First-principles data

r²SCAN on HSE06 geometries gives interstitial Ir in monoclinic HfO2 [P21/c] (charge +2, spin 1/2, about Ci symmetry, nucleus: Ir with 4 O at 2.01 to 2.03 Å and 2 Hf at 2.58 Å, part of the defect and with the most spin) a site spin magnetisation (Voronoi-cell integration) of 0.748 electrons. HSE06 predicts that Nb on Zr's site next to Sr on Zr's site in monoclinic ZrO2 [P21/c] (charge -2, spin 1/2, about C1 symmetry, nucleus: Zr with 7 O at 1.99 to 2.31 Å, 3.92 Å from the atom with the most spin) has a site spin magnetisation (Voronoi-cell integration) of 0.018 electrons, a net s-electron spin within the atom's projector augmented-wave sphere of 0.001 electrons and a d-orbital spin population in the atom's PAW sphere of 0.014 electrons. r²SCAN on HSE06 geometries gives chlorine at an interstitial site next to substitutional selenium (Cl_i–Se_Si) in Si-I (charge 0, spin 1/2, about Cs symmetry, nucleus: Si with 3 Si at 2.34 to 2.35 Å and 1 Se at 2.41 Å, 4.15 Å from the atom with the most spin) (remark: probably depends on the cell's size; sensitive to the k-mesh) a site spin magnetisation (Voronoi-cell integration) of 0.059 electrons. PBEsol on HSE06 geometries gives scandium substituting for silicon next to gallium substituting for silicon (ScSi–GaSi) in 4H-SiC (4H polytype, charge -1, spin 1/2, on the hexagonal site of Si and the quasi-cubic site of Si, about Cs symmetry, nucleus: Sc with 4 C at 2.10 to 2.17 Å, part of the defect, 2.12 Å from the atom with the most spin) a site spin magnetisation (Voronoi-cell integration) of 0.101 electrons. PBEsol on HSE06 geometries gives fluorine substituting for oxygen next to chlorine substituting for oxygen (FO–ClO) in α-Al2O3 (charge +1, spin 1/2, about C1 symmetry, nucleus: Al with 4 O at 1.77 to 2.01 Å and 1 Cl at 2.18 Å, 2.56 Å from the atom with the most spin) (remark: this charge is never the stable one) a site spin magnetisation (Voronoi-cell integration) of 0.212 electrons. PBEsol on HSE06 geometries predicts that a carbon-vacancy complex (VGe–CGe) in diamond-cubic Ge (at the measured lattice, charge -3, spin 1/2, about Cs symmetry, nucleus: Ge with 4 Ge at 2.45 to 2.49 Å, 3.54 Å from the atom with the most spin, mean of 2 alike) has a site spin magnetisation (Voronoi-cell integration) of 0.034 electrons. HSE06 predicts that fluorine substituting for nitrogen next to aluminum substituting for gallium (FN–AlGa) in hexagonal GaN (charge +1, spin 1/2, about Cs symmetry, nucleus: F with 1 Al at 1.81 Å, part of the defect, 2.66 Å from the atom with the most spin) (remark: this charge is never the stable one) has a site spin magnetisation (Voronoi-cell integration) of 0.134 electrons, a net s-electron spin within the atom's projector augmented-wave sphere of 0.015 electrons and a p-orbital spin population in the atom's PAW sphere of 0.033 electrons. r²SCAN on HSE06 geometries predicts that hydrogen at an interstitial site next to aluminum substituting for silicon (H_i–Al_Si) in zircon (ZrSiO4) (charge +1, spin 1/2, about C1 symmetry, nucleus: Si with 4 O at 1.62 to 1.63 Å, 3.44 Å from the atom with the most spin) has a site spin magnetisation (Voronoi-cell integration) of -0.001 electrons. DD-PBE0 on HSE06 geometries predicts that hafnium substituting for aluminum (HfAl) in wurtzite AlN (charge -1, spin 1, about Cs symmetry, nucleus: Al with 4 N at 1.81 to 1.90 Å, 3.24 Å from the atom with the most spin, mean of 2 alike) (remark: the ground state is unsure) has a site spin magnetisation (Voronoi-cell integration) of 0.020 electrons. HSE06 gives lanthanum substituting for hafnium next to carbon substituting for oxygen (LaHf–CO) in HfZrO4 [Pc, No. 7] (polar orthorhombic phase, Hf and Zr in alternate (001) planes, charge 0, spin 1/2, on the O site with 2 Hf and 2 Zr at a mean 2.19 Å, about C1 symmetry, nucleus: Zr with 7 O at 2.00 to 2.58 Å and 1 C at 2.15 Å, 2.15 Å from the atom with the most spin) (remark: this charge is never the stable one) a site spin magnetisation (Voronoi-cell integration) of 0.002 electrons, a net s-electron spin within the atom's projector augmented-wave sphere of -0.002 electrons and a d-orbital spin population in the atom's PAW sphere of -0.001 electrons. r²SCAN on HSE06 geometries gives an oxygen self-interstitial next to hafnium substituting for lanthanum (O_i–Hf_La) in hexagonal La2O3 [P-3m1, No. 164] (charge 0, spin 1/2, about Cs symmetry, nucleus: La with 8 O at 2.38 to 2.97 Å, 2.97 Å from the atom with the most spin, mean of 2 alike) (remark: this charge is never the stable one) a site spin magnetisation (Voronoi-cell integration) of -0.008 electrons.